Simulation summary

Crystal & Space group & Functional & Remark & Mean atomic volume [Å³ per atom] \\
\hline
AlNbRu$_{4}$Co$_{2}$ & Pmm2 & SevenNet-0 (machine-learned potential) & doubtful: it relaxed to a cell whose proportions differ from the given one's by over 8% & 13.6 \\
BaSrCa$_{4}$O$_{6}$ & C2/m & rigid-ion Morse (force field) & - & 15.1 \\